First-principles data

At the HSE06 ΔSCF on r2SCAN geometries level, the nearest metal to an H on metal at interstitial H (charge -1) in amorphous In-Ga-Zn oxide (In:Ga:Zn = 2:3:1) (remark: not checked against measurements; a learned potential made the glass; without the cell's charged background, about 0.2 eV higher per unit of positive charge; some sites include a lasting rearrangement of the glass; most sites probably have a lower form) shows a mean Zn 2p core-level binding-energy shift over 6 Zn sites (relative to the Zn mean in the defect-free film) of -0.02 eV, a lowest Zn 2p chemical shift from the mean zinc binding energy in the defect-free film (6 sites where the atom is zinc) of -0.35 eV, a XPS binding-energy shift of Zn 2p from the zinc average in the defect-free film (highest value among 6 sites where the probed atom is Zn) of 0.70 eV, a ΔBE(Zn 2p) vs. the defect-free film's Zn mean, avg. of the 3 sites bonded to 3 O + 1 H of 0.24 eV and a ΔBE(Zn 2p) vs. the defect-free film's Zn mean, avg. of the 3 sites bonded to 4 O + 1 H of -0.29 eV.
At the HSE06 ΔSCF on r2SCAN geometries level, a Zn atom (neighbours O at 1.93, 1.96, 1.99 and 2.04 Å; nearest metal Ga at 2.97 Å; 2.04 Å from the defect) at an O vacancy (charge +2; the missing O was bonded to 1 In and 2 Zn; nearest metals Zn at 2.0 Å, In at 2.2 Å, Zn at 2.4 Å, Ga at 2.7 Å and Ga at 2.7 Å) in a-InGaZnO4 (remark: not checked against measurements; a learned potential made the glass; without the cell's charged background, about 0.2 eV higher per unit of positive charge) shows a ΔBE(Zn 2p) relative to the Zn mean in the defect-free film of 0.00 eV.
According to HSE06 ΔSCF on r2SCAN geometries, a Zn atom (with a share of the trapped electrons; neighbours O at 1.92, 1.98 and 2.34 Å; nearest metal Zn at 2.51 Å; 1.62 Å from the defect) at an O vacancy (charge 0; the missing O was bonded to 2 In and 2 Zn; nearest metals Zn at 1.5 Å, Zn at 1.6 Å, In at 2.3 Å, In at 2.6 Å and Zn at 2.9 Å) in amorphous In-Zn oxide (In:Zn = 1:2) (remark: not checked against measurements; a learned potential made the glass) has a ΔBE(Zn 2p) relative to the Zn mean in the defect-free film of 0.05 eV.
According to LAK ΔSCF on r2SCAN geometries, a Zn atom (with a share of the trapped electrons; neighbours O at 1.92, 1.99 and 2.13 Å; nearest metal Zn at 2.39 Å; 1.83 Å from the defect) at an O vacancy with one H 3.9 Å away (charge -1; as H on metal; the missing O was bonded to 1 In and 3 Zn; the metals nearest to the vacant site are Zn at 1.5 Å, Zn at 1.7 Å, Zn at 1.8 Å, Zn at 2.6 Å and Zn at 2.9 Å) in amorphous In-Zn-O with In:Zn = 1:3 (remark: not checked against measurements; a learned potential made the glass; metals trap two of the electrons, and in HSE06 such forms are almost never as stable as charge +1; without the cell's charged background, about 0.2 eV higher per unit of positive charge) has a ΔBE(Zn 2p) relative to the Zn mean in the defect-free film of 0.29 eV.
According to LAK ΔSCF on r2SCAN geometries, a Zn atom (with a share of the trapped electrons; neighbours O at 1.94, 2.04 and 2.08 Å; nearest metal Zn at 2.40 Å; 4.01 Å from the defect) at interstitial H (charge -1; as a hydroxyl; nearest metals Zn at 2.3 Å, Zn at 2.3 Å, Ga at 2.4 Å, Zn at 2.4 Å and Zn at 2.6 Å) in amorphous Ga-Zn-O with Ga:Zn = 1:5 (remark: not checked against measurements; a learned potential made the glass; it may ionize in a larger cell; metals trap two of the electrons, and in HSE06 such forms are almost never as stable as charge +1; without the cell's charged background, about 0.2 eV higher per unit of positive charge) has a ΔBE(Zn 2p) relative to the Zn mean in the defect-free film of -0.67 eV.
At the LAK ΔSCF on r2SCAN geometries level, a Zn atom (with a share of the trapped electrons; neighbours O at 1.98, 2.01 and 2.16 Å; nearest metal Zn at 2.55 Å; 1.67 Å from the defect) at an O vacancy (charge 0; the missing O was bonded to 1 In, 1 Ga and 2 Zn; nearest metals Zn at 1.6 Å, Zn at 1.7 Å, In at 2.2 Å, Ga at 2.4 Å and Zn at 2.8 Å) in amorphous oxide with a metal composition of In:Ga:Zn = 1:3:6 (remark: not checked against measurements; a learned potential made the glass) shows a ΔBE(Zn 2p) relative to the Zn mean in the defect-free film of -0.01 eV.
At the HSE06 ΔSCF on r2SCAN geometries level, a Zn atom (neighbours O at 1.96, 2.03, 2.09, 2.19 and 2.42 Å; nearest metal Zn at 2.79 Å) in amorphous Ga-Zn-O with Ga:Zn = 1:2 (undefected host, quenched structure no. 7) (remark: not checked against measurements; a learned potential made the glass) shows a ΔBE(Zn 2p) relative to the Zn mean in the defect-free film of 0.29 eV.
At the HSE06 ΔSCF level, a Zn atom (bonded to 3 O at 1.82 to 1.93 Å; 3.4 Å from the defect's centre; 1.6 Å into the amorphous In3GaZn2O8 from the interface) at an O vacancy with 2 Al in place of 2 Hf beside it (charge 0; 1.1 Å into the amorphous HfO2 from the interface) in a stack of a-HfO2 on a-In3GaZn2O8 (remark: atoms' shifts narrowly missed their lab check; one small model of the interface; includes a wider rearrangement of the stack; atoms move off their sites) shows a Zn 2p BE shift vs. the same atom without the defect of 1.04 eV.